Simulation summary

- A15 Nb3Sn (Pm-3n), (221) surface: r2SCAN+rVV10 surface energy per unit area 2.36 J/m2
- Lu2MoO6 (C2/c), (1 0 0) surface plane: r2SCAN meta-GGA surface energy per unit area 1.03 J/m2
- Sr2Pd2Sb (C2/c), (3 1 -1) surface plane: r2SCAN meta-GGA surface energy per unit area 0.68 J/m2
- Nb4WSi3 (I4/mcm), (1 1 4) surface plane: r2SCAN meta-GGA surface energy per unit area 2.48 J/m2
- Cu2TiTe3 (C2/m), (2 0 -1) surface plane: r2SCAN meta-GGA surface energy per unit area 0.13 J/m2
- La3IrPt (C2/m), (0 0 1) surface plane: r2SCAN meta-GGA surface energy per unit area 0.65 J/m2
- Ho3Tl5 (Cmcm), (1 1 2) surface plane: r2SCAN meta-GGA surface energy per unit area 0.83 J/m2
- β-PdBi, (1 1 0) surface plane: r2SCAN meta-GGA surface energy per unit area 0.59 J/m2
- α-GeTe (R3m), (01-15) surface: r2SCAN meta-GGA surface energy per unit area 0.22 J/m2
- h-ZrRuP (P-62m), (11-21) surface: r2SCAN meta-GGA surface energy per unit area 1.76 J/m2
- Mg2NbN3 (Cc), (131) surface: r2SCAN meta-GGA surface energy per unit area 1.27 J/m2
- NaTl-type LiZn (Fd-3m), (110) surface: GGA-PBEsol surface energy per unit area 0.97 J/m2
- RaTaS3 (P63/mmc), (21-30) surface plane: r2SCAN+rVV10 surface energy per unit area 0.54 J/m2
- L21 Ni2ZrIn, (1 1 1) surface plane, spin-restricted: r2SCAN meta-GGA surface energy per unit area 1.92 J/m2
- Li2MgSnS4 (I-4), (1 0 0) surface plane: r2SCAN meta-GGA surface energy per unit area 0.73 J/m2
- Cs2AsTe3 (P21/c), (1 0 -1) surface plane: r2SCAN+rVV10 surface energy per unit area 0.29 J/m2
- ThHf3N5 (Cmcm), (0 0 1) surface plane: r2SCAN meta-GGA surface energy per unit area 1.89 J/m2
- ScRh4In3 (Im-3m), (1 1 1) surface plane: r2SCAN meta-GGA surface energy per unit area 1.72 J/m2
- KGdMo2O8 (Pbcn), (0 3 1) surface plane: r2SCAN meta-GGA surface energy per unit area 0.44 J/m2
- MnCo7 (Fm-3m), (1 0 0) surface plane: r2SCAN meta-GGA surface energy per unit area 2.36 J/m2
- shandite Ni3Sn2S2, (0001) surface plane, spin-restricted: r2SCAN meta-GGA surface energy per unit area 0.48 J/m2
- Mg2MoO4 (P4122), (0 0 1) surface plane: r2SCAN+U surface energy per unit area 1.39 J/m2
- Mg4FeO5 (C2/m), (1 1 3) surface plane: r2SCAN+U+rVV10 surface energy per unit area 1.18 J/m2
- CaCoOSe (P63mc), (21-30) surface: r2SCAN+rVV10 surface energy per unit area 0.93 J/m2
- Li2BaSiS4 (I-42m), (1 1 0) surface plane: r2SCAN meta-GGA surface energy per unit area 0.53 J/m2
- Y2IrGe (P21/m), (2 0 -1) surface plane: r2SCAN meta-GGA surface energy per unit area 1.14 J/m2
- CaPd4P3 (P4/mmm), (1 0 2) surface plane: r2SCAN meta-GGA surface energy per unit area 0.80 J/m2
- Er2Rh3Ga5 (Ibam), (0 1 1) surface plane: r2SCAN meta-GGA surface energy per unit area 1.47 J/m2
- Ni3Zn (Pm-3m), (110) surface: r2SCAN meta-GGA surface energy per unit area 2.15 J/m2
- Al5O6(BO3) (Cmc21), (0 0 1) surface plane: r2SCAN+rVV10 (remark: may be polar) surface energy per unit area 1.50 J/m2
- AgNiPd2O6 (Cmmm), (1 2 0) surface plane: r2SCAN meta-GGA surface energy per unit area 1.48 J/m2
- Hf2Pd2Au (Cmcm), (0 0 1) surface plane: DFT-LDA (remark: perhaps lowered by a distortion) surface energy per unit area 1.81 J/m2